| compound | symmetry | case | functional | remark | result |
|---|---|---|---|---|---|
| NbSe2 | P63/mmc | neutral Se vacancy, 24-atom cell | PBE+D3(BJ) | doubtful | density of states within about 0.4 eV of the Fermi level 0.574 states/eV per atom |
| La3Ce | Pm-3m | - | r2SCAN+SOC | - | density of states within about 0.4 eV of the Fermi level 2.588 states/eV per atom; energy of mixing from Ce and La in the Fm-3m structure 89.44 meV/atom |